compound; symmetry; case; functional; remark; result
TaNbAl4; F-43m; -; HSE06 hybrid DFT; -; theoretical bandgap energy 0.00 eV
tetragonal ZrPbO₄; I4₁md; -; DFT-LDA; -; m_h* (harmonic average over directions) 1.803 m₀
orthorhombic Hg₄CdSe₂Te₃; Imm2; -1% biaxial strain in the (010) plane; PET-OMat-S (machine-learned potential); without LO-TO splitting; highest optical phonon frequency at Γ 161 1/cm
tetragonal MgMnSn; P4/nmm; -; r2SCAN meta-GGA; -; E_f -0.16 eV/atom
Te4Sb3AsCl4; Cm; -; DFT-LDA; doubtful; m_e* 0.26 m₀
KLuSe2; P-3m1; -2% biaxial strain in the (10-10) plane; GGA-PBEsol; -; static dielectric constant 12.4
Pb3ZnSTeSe2; Amm2; -; GGA-PBEsol; doubtful: it relaxed to a cell whose proportions differ from the given one's by over 8%; E_f -0.41 eV/atom
Cu2ZnBr4; P-42m; -; r2SCAN meta-GGA; -; m_e* 0.27 m₀